{"compound": "Li9MgB9", "space_group": "No. 187", "method": "r²SCAN", "formation energy [eV per atom]": -0.2}